With PET-OMAD-S (machine-learned potential), we obtain for AuCu2Sn [Pmmn, No. 59] (under +3.38% shear between [001] and [010]) a ΔE vs. the undeformed cell of 1.288 meV atom⁻¹ and a tangential stress of 0.607 GPa.
Calculations on ordered In0.5Ga0.5Se0.25Te0.75 [Pmm2, No. 25] with DFT-PBEsol yield an E_f of -0.28 eV per atom.
Calculations on NbWTi2O8 [Pm, No. 6] (-1.5% isotropic strain within the (001) plane) with DFT-r2SCAN yield a density of states within about 0.4 eV of the Fermi energy of 0.386 states/eV per atom, a ΔE vs. the undeformed cell of 4.505 meV atom⁻¹ and a mean in-plane normal stress in the tension-positive convention of -4.503 GPa.
With PBE+D3(BJ), we obtain for InTaCl8 [P2, No. 3] an In-site bond length averaged over the 6 nearest neighbours of 2.768 Å.
Calculations on Hf2W5N7 [C2/m, No. 12] with DFT-r2SCAN yield a computed E_gap of 0.00 eV.
With r2SCAN+D3(BJ), we obtain for AlBP2 [R3m, No. 160] an elastic stiffness c33 of 298.3 GPa, an elastic stiffness c44 of 68.08 GPa, a polycrystalline Poisson's ratio ν (Hill average) of 0.214, a HV (empirical estimate) of 11.86 GPa, a vL (polycrystal) of 9.098 km s⁻¹ and a transverse sound velocity vt of the polycrystalline aggregate of 5.485 km s⁻¹.
With PW91, we obtain for Ba2FeWO6 [Fm-3m] a computed E_gap of 0.00 eV.
With PET-OMAD-S (machine-learned potential), we obtain for Sn3SeTe2 [P-3m1, No. 164] (at 8 GPa) a lowest optical phonon frequency at Γ (imaginary shown as negative) of 79.02 cm⁻¹.